HBO2 (P212121), wavelength: 1064
functional: crystal optics for second-harmonic generation (r2SCAN's bands, shifted to HSE06's gap)
birefringence at 1064 nm: 0.078
shortest phase-matching SHG output wavelength: 169 nm

K₂O₁₁P₄ (C2), wavelength: 1064
functional: crystal optics for second-harmonic generation (r2SCAN's bands, shifted to HSE06's gap)
birefringence at 1064 nm: 0.037
shortest phase-matching SHG output wavelength: 258 nm